Computed values

DFT-r2SCAN gives Fe7Pb in I4/mmm an E_form of 0.18 eV per atom.

HSE06+BSE predicts that InPF6 in R-3 has a lowest direct exciton binding energy of 1.209 eV, a lowest bright exciton energy of 4.829 eV and a BSE refractive index at 589 nm of 1.713.

BLYP predicts that La2Al in Pnma (remark: doubtful: it includes the strain energy of another functional's geometry) has an E_form of -0.27 eV per atom.

r²SCAN+rVV10 gives Mn5Ta in P-62m a mean density of states in a window of roughly ±0.2 eV centred on E_F of 0.591 states/eV per atom, a spin polarization around the Fermi energy of 7.58 % and a largest atomic spin magnetic moment of 3.740 μ_B.